Calculated properties

Compound	Symmetry	System	Theory	Voronoi spin population of the atom [electrons]
diamond cubic Si	Fd-3m	interstitial Fe next to interstitial H, charge 0, spin 3/2, about Cs symmetry, nucleus: Si with 3 Si at 2.36 to 2.42 Å and 1 Fe at 2.44 Å, 2.44 Å from the atom with the most spin	PBEsol on HSE06 geometries	0.118